Simulation summary

r2SCAN+D4 run on ordered SeBr1.5Cl1.5 (P-1) finished: magnetic moment = 0.00 μ_B/atom
DFT (r2SCAN) run on YThC4 (P4/mmm) finished: magnetic moment = 0.00 μ_B/atom